Crystal & Space group & System & Method & Remark & Result \\
\hline
HfZrO4 & Pc & Al on Hf's site next to W on Hf's site, polar orthorhombic phase, Hf and Zr in alternate (001) planes, charge +1 & r2SCAN meta-GGA & - & Bader charge of O (mean over 2 atoms 2.9 Å from the defect's centre) -1.25 e; Bader charge of O (one atom 3.2 Å from the defect's centre) -1.41 e; Bader charge of O (one atom 3.3 Å from the defect's centre) -1.28 e; Bader charge of O (one atom 3.5 Å from the defect's centre) -1.30 e; Bader charge of O (one atom 3.6 Å from the defect's centre) -1.15 e; Bader charge of O (mean over 2 atoms 3.7 Å from the defect's centre) -1.36 e \\
hydroxylated hexagonal La$_2$O$_3$(0001) (10.0 OH/nm²) & - & surface O atom (bonded to 3 La; 1.0 Å below the adsorbate-free surface's top heavy atom) beside the adsorbed product of the step O-H* + ZnEt2 → O-ZnEt* + C2H6, surface concentration Γ = 0.83 nm⁻² & r2SCAN on r2SCAN+rVV10 geometries & one of several forms of this termination; the surface is metastable, as it has a lower form; the product may have lower forms; a little less sure, as it converged slowly & Bader charge of O (with the core hole, counting its charge) -0.82 e \\
bare monoclinic-phase HfO$_2$ (001) substrate & - & surface O atom (bonded to H and 2 Hf; 0.2 Å above the adsorbate-free surface's top heavy atom) beside reacted HCOOH (split into CHO2 (on Hf) and H (on O)), surface concentration Γ = 0.95 nm⁻² & r2SCAN on r2SCAN+rVV10 geometries & the surface is metastable, as it has a lower form; other products may be lower & Bader charge of O (ground state) -1.30 e; Bader charge of O (with the core hole, counting its charge) -0.79 e \\
α-cristobalite SiO2(101) with 4.9 single silanols per nm² & - & surface O atom (bonded to Si, and to Fe of the adsorbate; accepting an H bond from O; 0.5 Å below the adsorbate-free surface's top heavy atom) beside the adsorbed product of the step O-Fe(C5H5)* + O3 → O-Fe(C5H5O3)* (earlier: FeCp2 binds at O-H and loses Cp as CpH), coverage 0.61 per nm² & r2SCAN on r2SCAN+rVV10 geometries & the product may have lower forms; less sure, as electrons probably drifted into a level that the hole pulls down & Bader charge of O (with the core hole, counting its charge) -0.86 e \\
cubic scandium sesquioxide & - & complex of an O vacancy and a F substitutional on O, net charge +1 e & r2SCAN meta-GGA & leaves out electrons in basins with no nucleus & Bader charge of O (mean over 3 atoms 3.2 Å from the defect's centre) -1.38 e; Bader charge of O (one atom 3.3 Å from the defect's centre) -1.38 e; Bader charge of Sc (one atom 3.6 Å from the defect's centre) 2.08 e; Bader charge of Sc (one atom 3.8 Å from the defect's centre) 1.90 e; Bader charge of O (one atom 3.9 Å from the defect's centre) -1.39 e; Bader charge of O (one atom 4.1 Å from the defect's centre) -1.40 e \\
adsorbate-free Ir(111) & - & O atom (in C2CoNO3; bonded to N) of reacted Co(CO)3(NO) (split into C2CoNO3 (on Ir) and CO (on Ir)), surface concentration Γ = 0.98 nm⁻² & r2SCAN on r2SCAN+rVV10 geometries & other products may be lower & Bader charge of O (ground state) -0.47 e; Bader charge of O (with the core hole, counting its charge) -0.46 e; adsorbate's gain of Bader electrons with the core hole (which overstates the charge transfer) 0.98 \\
surface-hydroxylated anatase TiO$_2$(001) (4.7 OH_t/nm²) & - & surface O atom (bonded to H and Ti, and to Mo of the adsorbate; donating an H bond to O; 0.1 Å above the adsorbate-free surface's top heavy atom) beside intact adsorbed MoOCl4, surface concentration Γ = 0.78 nm⁻² & r2SCAN on r2SCAN+rVV10 geometries & the real surface's full reconstruction is left out & Bader charge of O (ground state) -1.27 e; Bader charge of O (with the core hole, counting its charge) -0.83 e \\
monoclinic zirconium(IV) oxide & - & complex of a N substitutional on O and a Ge substitutional on Zr, defect charge +1, O site with CN = 3, host d(O–Zr) = 2.05–2.16 Å & r2SCAN meta-GGA & - & Bader charge of O (one atom 5.2 Å from the defect's centre) -1.34 e \\
bare β-Ga2O3(010) & - & O atom (in ClMoO2; bonded to Mo) of reacted MoO2Cl2 (split into ClMoO2 (on Ga and O) and Cl (on Ga)), coverage 0.73 per nm² & r2SCAN on r2SCAN+rVV10 geometries & the surface is metastable, as it has a lower form; other products may be lower & Bader charge of O (ground state) -0.75 e \\
hydroxylated wurtzite ZnO(10-10) bearing terminal OH, bridging OH and H$_2$O at 3.0, 3.0 and 3.0 per nm² respectively & - & O atom (in C4H10AlO; bonded to C and Al; accepting an H bond from O) of the adsorbed product of the step O-H* + AlMe2(OiPr) → O-AlMe(OiPr)* + CH4, surface concentration Γ = 0.75 nm⁻² & r2SCAN on r2SCAN+rVV10 geometries & the product may have lower forms & Bader charge of O (ground state) -1.38 e; Bader charge of O (with the core hole, counting its charge) -0.78 e; adsorbate's gain of Bader electrons with the core hole (which overstates the charge transfer) 0.14 \\
AlN(10-10), with one OH on each top Al and one H on each top N & - & O atom (bonded to Mo; one of 2 alike) of intact adsorbed MoO2Cl2, coverage 1.08 per nm² & r2SCAN on r2SCAN+rVV10 geometries & the surface is metastable, as it has a lower form & Bader charge of O (ground state) -0.74 e; Bader charge of O (with the core hole, counting its charge) -0.49 e; adsorbate's gain of Bader electrons with the core hole (which overstates the charge transfer) 0.19 \\
pristine β-Si$_3$N$_4$(0001) & - & O atom (bonded to C and Si; one of 2 alike) of intact adsorbed Si(OEt)4, surface concentration Γ = 0.67 nm⁻² & r2SCAN on r2SCAN+rVV10 geometries & the surface is metastable, as it has a lower form; partly dissociated, with a bond stretched by over 18% & Bader charge of O (ground state) -1.38 e; Bader charge of O (with the core hole, counting its charge) -0.78 e; adsorbate's gain of Bader electrons with the core hole (which overstates the charge transfer) 0.16; range of the initial-state O 1s shifts over the like atoms (highest less lowest) 0.15 eV \\